Calculated properties

| crystal | case | method | remark | result |
|---|---|---|---|---|
| W(110) (clean surface) | reaction [C4H10N]* + Hf(NMe2)4 → NMe2* + [C4H10N]Hf(NMe2)3 (Hf(NMe2)4 = tetrakis(dimethylamido)hafnium) at a full inhibitor layer of butylamine (bound by BuNH2 → C4H10N* + ½ H2; 6.1 per nm²), 1.48 nm² cell | r2SCAN+rVV10 | not checked against measurements; an inhibitor lifts off the surface, over an unknown barrier; from a constrained structure, not a true saddle | transition-state energy (relative to the separated reactants) 6.95 eV; activation barrier (from the adsorbed state) 7.55 eV |
| amorphous In-Ga-Zn oxide (In:Ga:Zn = 1:2:1) | O atom (neighbours Ga at 1.83 Å (which has 4 O), Ga at 1.85 Å (3 O), Zn at 2.04 Å (4 O); 2.93 Å from the defect) at an O vacancy (charge +1; the missing O was bonded to 1 In and 2 Ga; nearest metals Ga at 1.8 Å, Ga at 2.3 Å, In at 3.3 Å, In at 3.3 Å and Ga at 3.5 Å) | LAK on r2SCAN geometries | a learned potential made the glass; this form is never the stable one in HSE06 | net s spin on the atom (in its PAW sphere) 0.005 electrons; net p spin on the atom (in its PAW sphere) 0.051 electrons |